Computed values

Crystal; Space group; Method; Remark; Result
InGaP2; P3m1; r²SCAN; -; hole effective mass (harmonic mean over directions) 0.243 mₑ
Sc2GeTe4; Fd-3m; GAM; without LO-TO splitting; maximum zone-center phonon frequency (no LO-TO splitting) 212 1/cm